Crystal  Symmetry  Case  Theory  Remark  Result
C12H18Cd2Cl4N6Te2  P-1  -  HSE06+D3(BJ)  doubtful  hole mass (harmonic mean over directions) 1.423 m_e
Ga4Al3Sb3As4  Imm2  -  DFT (r2SCAN)  -  hole mass (harmonic mean over directions) 0.151 m_e
YSeCl  Pmmn  -  MS1  doubtful  hole mass (harmonic mean over directions) 0.744 m_e
Li4H16PN3C4O12  P1  -  r2SCAN+rVV10  -  hole mass (harmonic mean over directions) 6.606 m_e
yttrium hafnium oxide (Y2HfO5)  Cmcm  +1.2% biaxial strain in the (001) plane  DFT (PBEsol)  -  hole mass (harmonic mean over directions) 1.667 m_e; energy relative to the unstrained cell 3.913 meV/atom; mean in-plane stress, positive in tension 3.602 GPa
La2Te2S  R-3m  -1.5% biaxial strain in the (0001) plane  rev-vdW-DF2  -  hole mass (harmonic mean over directions) 0.566 m_e; energy relative to the unstrained cell 3.074 meV/atom; mean in-plane stress, positive in tension -0.935 GPa
MgCN2  R-3m  -0.5% biaxial strain in the (11-20) plane  DFT (r2SCAN)  -  hole mass (harmonic mean over directions) 1.161 m_e; energy relative to the unstrained cell 0.516 meV/atom; mean in-plane stress, positive in tension -1.531 GPa
Mg4SSe2Te  C222  C222 order  DFT (r2SCAN)  -  hole mass (harmonic mean over directions) 1.321 m_e; energy relative to the P-4m2 order -3.272 meV/atom